Computed values

PET-OMAD-S (machine-learned potential) gives a neutral vacancy on the tellurium sublattice in wurtzite TeZn (P63mc) (36-atom host supercell, Zn-rich regime) a formation enthalpy of 2.3 eV. PBEsol+D3(BJ) predicts that the (110) surface of Na3Bi (Fm-3m) (13.4 Å film) (remark: doubtful: it includes the strain energy of another functional's geometry) has a surface energy per unit area of 0.6 J/m2. PET-MAD-S 1.6 (machine-learned potential) gives WMoB4 (R3m) a shear modulus (VRH average) of 189.5 GPa, an E_Hill of 455.6 GPa, an elastic modulus C11 of 486.5 GPa, an elastic modulus C12 of 117.7 GPa, an elastic modulus C13 of 140.4 GPa and an elastic modulus C33 of 527.9 GPa. PBE gives a (11-20)-oriented surface of SeSnTeZn (R3m) (4.1 Å slab) an ionization potential of 5.1 eV.